AlAg (P4/mmm) was studied in PET-OMAD-S (machine-learned potential), where its mixing enthalpy (reference states: Al and Ag, both in space group Fm-3m) equals -60.28 meV atom⁻¹.